First-principles data

Within r2SCAN+U+rVV10, Cs2Fe2Br7 in Cm is found to have a mean net atomic charge of Cs from Bader analysis of 0.86 e, a mean net atomic charge of Fe from Bader analysis of 1.28 e and a mean net atomic charge of Br from Bader analysis of -0.61 e.
Within DFT-r2SCAN, La2RuAu in P2/m is found to have a mean net atomic charge of La from Bader analysis of 1.29 e, a mean net atomic charge of Ru from Bader analysis of -1.40 e and a mean net atomic charge of Au from Bader analysis of -1.18 e.
NaEuCr2O8 in I-4m2 was studied in DFT-r2SCAN, where its mean net atomic charge of Na from Bader analysis equals 0.90 e, its mean net atomic charge of Eu from Bader analysis equals 2.21 e, its mean net atomic charge of Cr from Bader analysis equals 2.20 e and its mean net atomic charge of O from Bader analysis equals -0.94 e.
Ti12PdAl3 in P4/mmm was studied in DFT-r2SCAN, where its mean net atomic charge of Ti from Bader analysis equals 0.53 e, its mean net atomic charge of Pd from Bader analysis equals -2.25 e and its mean net atomic charge of Al from Bader analysis equals -1.37 e.